{"compound": "surface reaction CH3OH_ads → CH3_ads + OH_ads on Mo(110) with an O precoverage of 10.7 × 10¹⁴ atoms/cm²", "system": "1.12 nm² surface supercell", "method": "r2SCAN+rVV10//rev-vdW-DF2", "remark": "the same calculation in rev-vdW-DF2 missed its lab check on clean surfaces' barriers; the layer has a lower arrangement that the search missed", "activation barrier from the adsorbed reactant [eV]": 1.36, "reverse activation barrier from the separately adsorbed products [eV]": 2.90, "energy of the transition state relative to the gas-phase reactant [eV]": 0.17, "energy of the transition state less that on the clean surface, both relative to the gas [eV]": -0.02}
{"compound": "reaction Ir(CH2CHCHCH2)(Cp)* → Ir(CH2CHCHCH2)* + (Cp)* on Ir(111) precovered with 1.9 (Cp) per nm²", "system": "1.61 nm² surface supercell", "method": "rev-vdW-DF2", "remark": "this method missed its lab check on clean surfaces' barriers; the layer has a lower arrangement that the search missed; DFT didn't follow the whole path", "activation barrier from the adsorbed reactant [eV]": 1.08}
{"compound": "HCOOH(a) → HCO(a) + OH(a) on Rh(111) precovered with 3.0 × 10¹⁴ PF3/cm²", "system": "1.01 nm² surface supercell", "method": "r2SCAN+rVV10//rev-vdW-DF2", "remark": "the same calculation in rev-vdW-DF2 missed its lab check on clean surfaces' barriers; the barrier may be too high, as the path starts above the reactants' lowest state; the slab's lower magnetic state isn't used", "activation barrier from the adsorbed reactant [eV]": 0.51, "reverse activation barrier from the separately adsorbed products [eV]": 0.68}
{"compound": "N2O* → N2* + O* on Cp-precovered Ru(0001) (1.9 Cp/nm²)", "system": "1.59 nm² surface supercell", "method": "rev-vdW-DF2", "remark": "this method missed its lab check on clean surfaces' barriers", "activation barrier from the adsorbed reactant [eV]": 0.13, "reverse activation barrier from the separately adsorbed products [eV]": 2.76, "energy of the transition state relative to the gas-phase reactant [eV]": -1.37}
{"compound": "dissociation of adsorbed cyclo[C(CH2CH3)(SiI)CHCHCHCH] into adsorbed EtCp and adsorbed SiI on Ni/Si-terminated NiSi(010), with axes b < a < c", "method": "RPBE//rev-vdW-DF2", "activation barrier from the adsorbed reactant [eV]": 0.88}